* gas-phase dissociative electron attachment e⁻ + Ti(tBu)(OMe)3 → Ti(OMe)3 + tBu⁻: PBE0-D3(BJ)//ωB97X-D3(BJ) (remark: not checked against measurements) thermochemical reaction threshold ΔE(0 K) 2.18 eV
* the gas-phase dissociative ionization e⁻ + AlMe2(Me-amd) → AlMe2⁺ + Me-amd + 2 e⁻, Me-amd: N,N'-dimethylacetamidinato: CCSD(T)//ωB97X-D3(BJ) (remark: not checked against measurements) thermochemical reaction threshold ΔE(0 K) 11.37 eV
* gas-phase dissociative ionization e⁻ + BH(NMe2)2 → BH(NMe2) + NMe2⁺ (rearranged) + 2 e⁻: B2GP-PLYP-D3(BJ)//ωB97X-D3(BJ) (remark: not checked against measurements) thermochemical reaction threshold ΔE(0 K) 10.48 eV
* gas-phase dissociative ionization e⁻ + BMe(NMe2) → BMe + NMe2⁺ (rearranged) + 2 e⁻: CCSD(T)//ωB97X-D3(BJ) (remark: not checked against measurements) thermochemical reaction threshold ΔE(0 K) 9.79 eV
* gas-phase dissociative ionization e⁻ + GeMe3(NHMe) → GeMe3 + NHMe⁺ (rearranged) + 2 e⁻: CCSD(T)//ωB97X-D3(BJ) (remark: not checked against measurements) thermochemical reaction threshold ΔE(0 K) 9.54 eV
* gas-phase dissociative electron attachment e⁻ + NiH(iPr-amd) → Ni(iPr-amd)⁻ (rearranged) + H, iPr-amd: N,N'-diisopropylacetamidinato: r²SCAN-D4//ωB97X-D3(BJ) (remark: not checked against measurements; lacks the spin-orbit correction) thermochemical reaction threshold ΔE(0 K) 2.28 eV
* the gas-phase dissociative ionization e⁻ + MnCp(CO)2(OH2) → MnCp(CO)2 + H2O⁺ + 2 e⁻: r²SCAN-D4//ωB97X-D3(BJ) (remark: not checked against measurements; the double hybrid and the other functionals disagree; a ground state's spin is unsure) thermochemical reaction threshold ΔE(0 K) 13.07 eV
* gas-phase ion-pair formation e⁻ + Te(NH2)(OtBu) → Te(NH2)⁻ + OtBu⁺ (rearranged) + e⁻: B2GP-PLYP-D3(BJ)//ωB97X-D3(BJ) (remark: not checked against measurements) thermochemical reaction threshold ΔE(0 K) 6.74 eV